crystal & symmetry & method & result \\
\hline
Tl displaced from its lattice site in InSb at −2.5% strain & - & PBE (frozen lattice) & minimum recoil energy for displacement 7.02 eV; critical electron energy for knock-on displacement 453 keV; Frenkel pair formation energy 4.38 eV; barrier height for the return path 2.65 eV \\
BaSrCdF6 (barium strontium cadmium fluoride) & #156 & r2SCAN & V/N 16.2 Å³/atom \\